Compound  Space group  System  Method  QTAIM atomic charge of O in the ground state [e]  Change in O Bader charge relative to the perfect crystal [e]
alpha-quartz silica  P3₂21, #154  Na interstitial, charge +1, atom: O with 2 Si at 1.63 to 1.64 Å and 1 Na at 2.17 Å, 2.2 Å from the defect  r2SCAN  -1.64  -0.01